α-cristobalite SiO2(101) with 4.9 single silanols per nm², band of the Si-O stretch of OH bonded to Si (mixed with the bend of OH bonded to Si; motion of the slab's own bonds; 6 modes per cell) at the reacting site before the step O-H* + SiMe2(NMe2)2 → O-SiMe(NMe2)2* + CH4, 1.6 nm² cell; GGA-PBEsol (remark: not checked against measurements; rough, from few k-points); I$_{IR}$ per cell (in-plane, x + y): 740 km/mol
clean Si(111)-2×2 with adatoms, band of the scissor of BH2 bonded to Si (one mode per cell) at the reacting site after the step BH3(g) → BH2* + H* (at an adatom and the nearest rest atom (bare Si and bare Si)), 1.5 nm² cell; r2SCAN+rVV10 (remark: not checked against measurements; the product may have lower forms); IR intensity per cell with the field normal to the surface: 5.3 km/mol
β-Si$_3$N$_4$(10-10) with surface densities of 4.5 nm⁻² for NH$_2$ and 4.5 nm⁻² for NH, band of the symmetric N-H stretch of NH2 bonded to Si (one mode per cell) at the reacting site after the step N-H* + Hf(NMe2)4 → N-Hf(NMe2)3* + HNMe2, 1.3 nm² supercell; rev-vdW-DF2 (remark: not checked against measurements; the product may have lower forms); IR intensity per cell with the field normal to the surface: 3.8 km/mol
InGaZnO$_4$ (amorphous, surface OH: 6.9 nm⁻²), band of the bend of OH bonded to two Zn (mixed with the bend of OH bonded to Ga and In; the lower in wavenumber of 2 such; one mode per cell) at the reacting site after the step O-H* + O-WF5* → (O)2WF4* + HF (earlier: WF6 binds at O-H and loses F as HF), 1.2 nm² supercell; GGA-PBEsol (remark: not checked against measurements; one small patch, and a learned potential made the glass; the product may have lower forms); IR intensity per cell with the field normal to the surface: 0.4 km/mol